First-principles data

Compound  Symmetry  System  Theory  Remark  Result
CoNiSi4  P4/mmm  (101) surface, 9.2 Å film  revPBE  -  work function Φ 4.89 eV
ordered Ge0.7Si0.3  Cm  Ge_Si^{0} center (site 2 of 3), Si-rich case, periodic cell with 30 atoms  DFT (PBE)  doubtful: it includes the strain energy of another functional's geometry  E_f -0.04 eV